Calculated properties

HSE06 gives Ru$_\text{Be}$ in bromellite (beryllium oxide) (doped with 5.56% ruthenium) a calculated largest E$_g$ near the Fermi energy of 2.055 eV, a calculated electronic gap between occupied and empty levels of 0.853 eV, a cell spin magnetic moment of 2 μB and a max. atomic spin moment m$_s$ of 1.534 μB. Measurements on undoped BeO (P63mc) find a band gap of 10.6 eV.

r²SCAN gives a neutral C interstitial in LaZnSi (space group P63/mmc) (36-atom cell) a D(E) averaged from about 0.4 eV below to about 0.4 eV above E$_F$ of 0.469 states/eV per atom.

HSE06 predicts that Hf substituting for Ti (5-fold site) in Ti2Ge (space group P4/nmm) (1 in 16) has a D(E) averaged from about 0.4 eV below to about 0.4 eV above E$_F$ of 0.644 states/eV per atom.

MACE-MPA-0 (machine-learned potential) predicts that PtRh$_3$V$_2$ (space group Cmmm, #65) has a cell volume per atom of 14.2 Å^3/atom.